DFT results

Task: estimate the r2SCAN result for BN [F-43m].
Answer: calculated band gap 5.0 eV
In the lab, BN (F-43m) shows a band gap of 6.5 eV (cubic, 300 K).